Simulation summary

Compound; Symmetry; Case; Method; Result
Mg4Sc4ZnCu; Cmmm, No. 65; -; PET-MAD-S 1.6 (machine-learned potential); cell volume per atom 21 Å3/atom
Na2InRhCl6; R3, No. 146; constrained to the Na2LiRhCl6 lattice; mBEEF; largest on-site spin moment 1.711 Bohr magnetons
Cu2CdGeTe4; I-42m, No. 121; +1.6% axial strain in the [001] direction; LDA; "strain energy per atom 0.873 meV atom⁻¹; uniaxial tensile stress (negative in compression) 0.627 GPa"
ScPdAs; Pnma, No. 62; -; r2SCAN; cell volume per atom 17 Å3/atom
Mo2PtRh; I4/mmm, No. 139; -; MACE-MPA-0 (machine-learned potential); min. optical phonon freq. at Γ (imag. as negative) 108.5 1/cm
MgMoAu2; P4/mmm, No. 123; -; WC; ⟨vF⟩ 5.435 10⁵ m/s
Ga2AlN2As; P3m1, No. 156; constrained to the Ga2AlN2P lattice; revTPSS; density of states N(E) averaged over approximately EF ± 0.4 eV 0.124 states/eV per atom
CaSi2Al2; P4/nmm, No. 129; -; r2SCAN; "crystallographic density Dx 2.508 g/cm^3; average nearest-neighbor distance ⟨dNN⟩ 2.660 Å; lattice constant a 4.521 Å; unit-cell parameter c 9.730 Å; mean first-shell distance ⟨R⟩ for the Si site 2.547 Å"